First-principles data

V_O + S near the interface of o-Hf$_{0.5}$Zr$_{0.5}$O$_2$(100) on amorphous SiO$_2$, 0.7 Å into the orthorhombic Hf0.5Zr0.5O2 from interface 1 | HISS (remark: one site in one model; a metastable level in HSE06; the same calculation in HSE06 missed its lab check) | defect charge transition energy (+2/+1) above the valence band edge of orthorhombic Hf$_{0.5}$Zr$_{0.5}$O$_2$: 3.71 eV | defect charge transition energy (+1/0) above the valence band edge of orthorhombic Hf$_{0.5}$Zr$_{0.5}$O$_2$: 2.63 eV